Calculated properties

r²SCAN run on WTiIr2O8 (Cmm2), +1% biaxial strain in the (100) plane finished: maximum distance from O to its first-shell neighbors = 2.121 Å, strain perpendicular to the (100) plane = -0.481 %
r²SCAN run on ε-Bi2O3, -3.6% biaxial strain in the (001) plane finished: maximum distance from O to its first-shell neighbors = 2.646 Å, strain perpendicular to the (001) plane = 1.370 %
r²SCAN run on beta-Al2O5Ti (Cmcm, orthorhombic), +2.4% biaxial strain in the (001) plane finished: maximum distance from O to its first-shell neighbors = 2.111 Å, strain perpendicular to the (001) plane = -1.772 %
r2SCAN+rVV10 run on massicot (OPb), +1.2% biaxial strain in the (100) plane finished: maximum distance from O to its first-shell neighbors = 2.493 Å, strain perpendicular to the (100) plane = -0.598 %
r²SCAN run on triclinic CuMo2O8Zn (P-1, triclinic), at 16 GPa finished: maximum distance from O to its first-shell neighbors = 2.141 Å, ΔV/V = -13.20 %
HSE06 run on YBiO2Se (Cmcm) finished: maximum distance from O to its first-shell neighbors = 2.266 Å
GGA-PBEsol run on orthorhombic O2Zr (Pnma, orthorhombic), at 3 GPa finished: maximum distance from O to its first-shell neighbors = 2.111 Å, ΔV/V = -2.382 %
HSE06 run on orthorhombic MoNb2O8 (Cmm2, orthorhombic), +3% biaxial strain in the (001) plane finished: maximum distance from O to its first-shell neighbors = 2.283 Å, strain perpendicular to the (001) plane = -1.163 %
r²SCAN run on monoclinic IrO6Sr2Zr (C2/m, monoclinic), at 4 GPa finished: maximum distance from O to its first-shell neighbors = 2.057 Å, ΔV/V = -2.117 %
r²SCAN run on triclinic AsBiCdO5 (P-1, triclinic) finished: maximum distance from O to its first-shell neighbors = 2.451 Å
HSE06 run on monoclinic Ba2MnO8P2 (C2/m, monoclinic), +1.6% biaxial strain in the (001) plane finished: maximum distance from O to its first-shell neighbors = 1.558 Å, strain perpendicular to the (001) plane = -1.140 %
r2SCAN+rVV10 run on triclinic BrCd2Cl3O4Pb4 (P1, triclinic) finished: maximum distance from O to its first-shell neighbors = 2.346 Å